Calculated properties

Compound	System	Method	Remark	Intensity-weighted ⟨ν̃_harm⟩ [1/cm]
SiO2(101) (α-cristobalite, 4.9 single silanols/nm²)	band of the rock of CH3 bonded to Si (the highest in wavenumber of 3 such; 3 modes per cell) at the reacting site before the step O-SiMe3* + InMe3 → O-InMe2* + SiMe4 (earlier: SiMe3(NMe2) binds at O-H and loses NMe2 as HNMe2), simulation cell of 1.6 nm²	rev-vdW-DF2	such values missed their lab check in r2SCAN+rVV10	839